Simulation summary

Al-doped tetragonal (P42/nmc) Hf0.5Zr0.5O2 with Al on 6.25% of cation sites and compensating vacancies on 1.56% of O sites, epitaxially strained to the (111) plane of the polar phase at -2% biaxial strain, in its own lowest-energy orientation, single Hf15Zr15Al2O63 SQS; r2SCAN+rVV10 (remark: not checked against measurements; the tetragonal cell is distorted, and is tetragonal only on average); mean optical permittivity: 4.75
Pb-doped tetragonal (P42/nmc) ZrO2 with Pb on 3.12% of cation sites and compensating vacancies on 1.56% of O sites, fully relaxed Zr31PbO63 supercell, one special quasi-random structure; GGA-PBEsol (remark: not checked against measurements); mean optical permittivity: 5.64